Calculated properties

WMoSi4, (010) film, about 8 Å thick ({001} on the underlying tetragonal axes), with Al for the outermost Si; DFT-PBEsol; mean distance to the closest neighbouring atom 2.587 Å; distance between the outermost atomic planes 6.588 Å; shortest interatomic distance between a substituted site and the remainder of the film 2.622 Å
HfSnSi2O8 in I-4m2, neutral Si vacancy (site 2 of 2), 36-atom cell; DFT-PBE; total magnetization of the cell 4 μB; maximum site-projected spin moment 0.661 μB
monoclinic HgAlInS2Se2 in C2, Ag replacing Hg, 1/5 substitution; DFT-PBE; substitutional energy 0.89 eV
CdCl2-type NiCl2 in R-3m, sheet, 3 layers; WC; net spin moment 0.67 Bohr magnetons per atom
MgZnO2 in Cm, (010) surface, 5.0 Å film; optB88-vdW; electron affinity 3.35 eV
B2CSe in R3m, neutral B vacancy (3-fold site), 28-atom cell, from the pure elements; DFT-PBE; formation energy E_f 2.56 eV
nitratine (NaNO3), Hg replacing Na, 1/8 substitution; DFT-PBE; substitutional energy 4.22 eV
(11-20) rhombohedral SnGeSeTe surface in R3m, 8.4 Å thick film; HSE06@PBE; ionisation energy 4.79 eV